Y in place of Hf paired with a vacancy of O at the 180° domain wall on (010) in polar orthorhombic (Pca21) Hf0.5Zr0.5O2, with the tetragonal pattern kept and the polar layers in register, cations ordered in planes that alternate along c, charge +1, defect at (0, 0, 0) and (-0.25, -0.25, -0.25) of the non-polar parent's cell, 3-fold O site, one defect per 53 Å² of wall by HSE06 on r²SCAN+rVV10 geometries (remark: not checked against measurements; uncorrected for its images' field, which can attract the wall; the defect changes its form as the wall passes) => defect energy offset between the two domains, magnitude 0.083 eV